compound; symmetry; theory; result
Si3H(NH2)NCl7; P1; r2SCAN+D4; "density 1.82 g cm⁻³; energy above the convex hull of competing phases 57 meV/atom"
Cu2ZnTcO6; P1; r²SCAN; calculated minimum vertical gap between the valence and conduction bands 0.35 eV
tetragonal copper monoxide; P42/mmc; r²SCAN; calculated minimum vertical gap between the valence and conduction bands 0.83 eV
Tl2OsBr6; I4/mmm; r2SCAN+rVV10; calculated band gap 0.24 eV
hexagonal YCuTe2; P63mc; r²SCAN; magnetic moment per atom 0.00 μB per atom
Li2CuTaSe4; Pma2; r2SCAN+rVV10; cell volume per atom 26.4 Å^3/atom
Ra11VO13; P4/mmm; r2SCAN+U; calculated band gap 0.00 eV
Th3Zr2Pt5Sn5; C2; r²SCAN; magnetic moment per atom 0.00 μB per atom